With MACE-MPA-0 (machine-learned potential), we obtain for a neutral B interstitial defect in δ-WN (36-atom cell, W-rich) a formation energy of 4.81 eV. With DFT-LDA, we obtain for a neutral Ag-on-Cu antisite in AgCuAl [P3m1] (27-atom cell, from the pure elements) (remark: doubtful: it includes the strain energy of another functional's geometry) a formation energy of -0.13 eV.